Calculated properties

With VASP (PBEsol, Makov-Payne), we obtain for the complex of 3-fold coordinated F with an adjacent Ge atom in ZrO2 at a chemical potential offset Δμ(O) = −3 eV (remark: Fermi level 2 eV below the conduction edge) a defect formation energy (DFE) of -0.223 eV.
With hybrid DFT (HSE06), we obtain for three-coordinate oxygen vacancy neighboring lanthanum in the polar HfO2 polymorph at a relative chemical potential Δμ(O) of −3 eV (remark: Fermi level 2 eV below the conduction edge) a defect formation energy (DFE) of 2.77 eV.